According to DFT-PBEsol, the (111) surface of L12 Fe3Ni (space group Pm-3m) (8.0 Å film) has a D(E) averaged from about 0.2 eV below to about 0.2 eV above E_F of 1.262 states/eV per atom, an electron spin polarization in an energy window around E_F of -30.01 % and a largest single-site spin moment (m_max) of 2.596 μB.

At the CHGNet 0.3.0 (machine-learned potential) level, the (010) surface of Mg2CdZn2Te5 (space group Imm2) (8.9 Å film) shows a surface energy per unit area of 0.13 J/m².

According to vdW-DF-cx, the (110) surface of CoCuAl2 (space group P4/mmm) (10.2 Å film) has a work function Φ of 4.84 eV.

At the DFT-PBEsol level, Pd2GeSi(1 0 0) surface (space group Pmn2_1, No. 31) (7.0 Å thick) shows a surface energy per unit area of 1.43 J/m².